Calculated properties

Q: What does PET-MAD-S 1.6 (machine-learned potential) give for MoAs2 (space group C2/m) (+1.6% biaxial strain in the (001) plane, other dimensions held) (remark: without LO-TO splitting)?
A: The highest phonon wavenumber at q = 0 (without LO–TO splitting) is 263 cm⁻¹.

Q: What does r²SCAN give for Co4Zn (space group I4/m) (remark: without LO-TO splitting)?
A: The highest phonon wavenumber at q = 0 (without LO–TO splitting) is 269 cm⁻¹.

Task: estimate the GGA-PBEsol result for CdGeTeO6 (space group P312) (remark: without LO-TO splitting).
Answer: highest phonon wavenumber at q = 0 (without LO–TO splitting) 684 cm⁻¹

Q: What does r²SCAN give for CuNb2Sb3 (space group P-4m2) (+0.75% uniaxial strain along [001]) (remark: without LO-TO splitting)?
A: The highest phonon wavenumber at q = 0 (without LO–TO splitting) is 219 cm⁻¹.

Q: What does GGA-PBEsol give for ZrSi2C3 (space group Imm2) (-1.5% uniaxial strain along [010]) (remark: without LO-TO splitting)?
A: The highest phonon wavenumber at q = 0 (without LO–TO splitting) is 788 cm⁻¹.

Task: estimate the HISS result for MnIn (space group Pm-3m) (remark: not the ground state; without LO-TO splitting).
Answer: highest phonon wavenumber at q = 0 (without LO–TO splitting) 143 cm⁻¹

Task: estimate the r²SCAN result for ScAl4As5 (space group I-4) (on the lattice of GaAl4As5) (remark: without LO-TO splitting).
Answer: highest phonon wavenumber at q = 0 (without LO–TO splitting) 365 cm⁻¹

Task: estimate the PET-OMat-S (machine-learned potential) result for KCuS (space group P-6m2) (remark: without LO-TO splitting).
Answer: highest phonon wavenumber at q = 0 (without LO–TO splitting) 223 cm⁻¹

Q: What does r²SCAN give for Sc2YGaN4 (space group R3m) (remark: without LO-TO splitting)?
A: The highest phonon wavenumber at q = 0 (without LO–TO splitting) is 649 cm⁻¹.

Task: estimate the LDA result for ZrAs2O6F2 (space group P-3m1) (at 8 GPa) (remark: without LO-TO splitting).
Answer: highest phonon wavenumber at q = 0 (without LO–TO splitting) 1010 cm⁻¹

Q: What does r²SCAN give for Mg2Zn3SSe4 (space group R3m) (+1.6% biaxial strain in the (10-10) plane, other dimensions held) (remark: without LO-TO splitting)?
A: The highest phonon wavenumber at q = 0 (without LO–TO splitting) is 325 cm⁻¹.

Task: estimate the GGA-PBEsol result for Z-phase TaCrN (space group P4/nmm) (+1.5% biaxial strain in the (001) plane) (remark: without LO-TO splitting).
Answer: highest phonon wavenumber at q = 0 (without LO–TO splitting) 599 cm⁻¹